Calculated properties

With r²SCAN, we obtain for In₃Pt₂RuLa₃ (No. 174) a mean atomic volume of 24 Å^3/atom.
Calculations on 1T-SiTe₂ with r2SCAN+rVV10 yield a theoretical density of 5.62 g/cc, a signed distance to the hull of all other phases (positive above) of 121 meV per atom, a cohesion energy of 3.24 eV/atom and a density of states at the Fermi level of 0.49 per eV per atom. In experiments on SiTe2 (CdI2 type, P-3m1), the density is 4.39 g/cm³ (pycnometry).
Calculations on KCa7GaSn6Te7O42 (P3) with r2SCAN+rVV10 yield a shear elastic modulus of 50 GPa and a Young's modulus of elasticity of 130 GPa.
Calculations on Sr4As2O (I4/mmm) with r²SCAN yield a mean atomic volume of 27 Å^3/atom.
With r²SCAN, we obtain for W25Re3GeAs (P4mm) a magnetic moment per atom of 0.0 μ_B/atom.
Calculations on Ti6Sn4W3MoO32 (P1) with r2SCAN+rVV10 yield a shear elastic modulus of 79 GPa and a Young's modulus of elasticity of 202 GPa.
Calculations on ZnCdS₂ (No. 10) with r2SCAN+rVV10 yield a magnetic moment per atom of 0.0 μ_B/atom.
Calculations on Ag5CuV2O8 (P1) (gap: HSE06, wavelength: 589, thickness: 500) with r2SCAN with independent particles and HSE06's gap yield a variation of the optical absorption onset with polarisation of 0.12 eV, a linear absorption coefficient at a wavelength of 589 nm of 0.00 per μm, a photovoltaic efficiency limit for an absorber thickness of 500 nm of 13.0 % and an IPA optical dielectric constant of 5.87.
With r²SCAN, we obtain for Y2Ta3Ge4 (P41212) a magnetic moment per atom of 0.0 μ_B/atom.
Calculations on Mg₃Ge₃V₂O₁₂ (No. 12) with r2SCAN+U yield a theoretical density of 4.66 g/cc and a signed distance to the hull of all other phases (positive above) of 20 meV per atom.
Calculations on MgPdHg2 (I4/mmm) with r²SCAN yield an E_form of -0.3 eV/atom.
With r²SCAN, we obtain for V₂PrK₂RbO₈ (No. 164) an E_form of -2.8 eV/atom.
Calculations on Al₄RhRa (No. 51) with PBEsol yield a bulk modulus K of 57 GPa.
With r2SCAN+rVV10, we obtain for Hf3Ru4Bi (Im-3m) (remark: the magnetic order is undecided) a magnetic moment per atom of 0.1 μ_B/atom.
Calculations on the (2 0 1) face of HgRhSiO₅H (No. 62) with PBEsol (remark: perhaps lowered by a distortion) yield a surface energy γ of 1.0 J m-2.
With r²SCAN, we obtain for GaCoLa (No. 129) an E_form of -0.4 eV/atom.
Calculations on Al₆Ba₄O₁₃ (No. 155) with HSE06 yield a computed minimum vertical gap between the valence and conduction bands of 5.13 eV.
With r2SCAN+U+rVV10, we obtain for MoB₂O₆ (No. 4) an E_form of -2.2 eV/atom.
With r2SCAN+rVV10, we obtain for La4Pd2ThTe8 (Pm) a bulk modulus K of 53 GPa.
With r²SCAN, we obtain for FeYB₂ (No. 62) a mean atomic volume of 12 Å^3/atom.
With r²SCAN, we obtain for CaTbFeCoSi4 (P21/m) a shear elastic modulus of 70 GPa and a Young's modulus of elasticity of 172 GPa.
With r²SCAN, we obtain for Mg₂As₂O₇ (No. 14) a theoretical density of 3.99 g/cc, a signed distance to the hull of all other phases (positive above) of 7 meV per atom and a cohesion energy of 4.68 eV/atom. Experimentally, Mg2As2O7 (thortveitite type, C2/m) has a density of 4.004 g/cm³ (X-ray density).
With r2SCAN+U+rVV10, we obtain for CuS₄O₁₃ (No. 14) a shear elastic modulus of 14 GPa and a Young's modulus of elasticity of 33 GPa.
With r2SCAN+rVV10, we obtain for Ac2GaN3 (Cmc21) a theoretical density of 8.87 g/cc, a signed distance to the hull of all other phases (positive above) of 104 meV per atom and a cohesion energy of 5.30 eV/atom.